First-principles data

When CsRb2KS2 (P-4m2) is calculated with BLYP, the G_VRH is 6.15 GPa, the Young's modulus E in the Hill approximation is 16.06 GPa, the single-crystal elastic constant C11 is 21.61 GPa, the single-crystal elastic constant C12 is 12.63 GPa, the single-crystal elastic constant C13 is 7.30 GPa and the single-crystal elastic constant C33 is 26.69 GPa. When ZrTaTi2Ge2 (#99) is calculated with r2SCAN-L, the density of states within about 0.2 eV of the Fermi energy is 0.722 states/eV per atom. We ran GW (G0W0 from r2SCAN) on Au3NbSe2Te2 (Cmm2) and found that its calculated Eg (direct) is 1.817 eV. When RbKHgTe (F-43m) is calculated with r2SCAN+D3(BJ), the volume is 36.7 Å3/atom. When ordered AlAs0.5Sb0.5 (#160) is calculated with CAM-B3LYP, the calculated band gap is 3.80 eV. We ran r2SCAN+SOC on Ga2Al2AsP3 (#156) and found that its volume is 21.0 Å3/atom. When MgCd2STe2 (#119) is calculated with rSCAN, the hole effective mass (harmonic mean over directions) is 0.341 mₑ. When K6O2S (#162) (1.5 GPa) is calculated with r2SCAN, the lowest zone-center optical phonon frequency (negative if imaginary) is -35.91 cm^-1. When Al3BP4 (Amm2) is calculated with PET-MAD-S 1.6 (machine-learned potential), the formation energy from the elements is -0.47 eV per atom. When CaAg2Sn3 (#191) is calculated with MACE-MPA-0 (machine-learned potential), the G_VRH is 8.18 GPa, the Young's modulus E in the Hill approximation is 23.09 GPa, the single-crystal elastic constant C11 is 58.09 GPa, the single-crystal elastic constant C12 is 35.77 GPa, the single-crystal elastic constant C13 is 32.63 GPa and the single-crystal elastic constant C33 is 77.93 GPa. We ran HSEsol on Ca2MgPd2 (#71) ((001) biaxial strain, ε∥ = +2.4%, ε⊥ = 0) and found that its density of states within about 0.2 eV of the Fermi energy is 0.355 states/eV per atom, its strain energy per atom is 11.24 meV per atom and its direction-averaged in-plane stress σip (positive for tension) is 3.217 GPa. When InTlAl3Sb5 (#44) is calculated with LDA (remark: without LO-TO splitting), the highest optical phonon frequency at Γ is 326 cm^-1. When CsNa2Sb (#160) is calculated with MACE-MPA-0 (machine-learned potential), the formation energy from the elements is -0.41 eV per atom. We ran SOGGA on LiSnAs (#166) (-2% (10-10) biaxial strain) and found that its volume is 20.8 Å3/atom. We ran PET-OMAD-S (machine-learned potential) on NaLiGa2S4 (I-4) and found that its volume is 21.4 Å3/atom. When HfS (#109) (-3% (001) biaxial strain) is calculated with MACE-MPA-0+D3(BJ) (machine-learned potential) (remark: without LO-TO splitting), the highest optical phonon frequency at Γ is 315 cm^-1. When Hf2Ta3N4 (P-3m1) is calculated with r2SCAN, the density of states within about 0.2 eV of the Fermi energy is 0.327 states/eV per atom. We ran PET-MAD-S 1.6 (machine-learned potential) on Ga4Al3NAs6 (#160) (at the lattice parameters of Ga4Al3NP6) and found that its lowest zone-center optical phonon frequency (negative if imaginary) is 34.72 cm^-1. When Mo2Si2C (#194) is calculated with r2SCAN, the ρ(300 K) is 43.4 micro-ohm cm. When KTaF6 (#225) is calculated with MS-B86bl, the formation energy from the elements is -3.13 eV per atom. When La3Ga2 (#139) is calculated with PBEsol, the lowest zone-center optical phonon frequency (negative if imaginary) is 45.97 cm^-1. When Na3ZnF6 (#12) is calculated with HSE06 (remark: doubtful: this method may have relaxed the cell to another structure than the given one), the density of states within about 0.2 eV of the Fermi energy is 0.504 states/eV per atom. We ran HSE12s on Ti2Pt2GeSi (#160) and found that its calculated band gap is 1.52 eV. We ran HSE06 on Zn3HgW2O8 (P1) (+2.4% uniaxial strain along [001], other dimensions held) and found that its calculated band gap is 2.11 eV.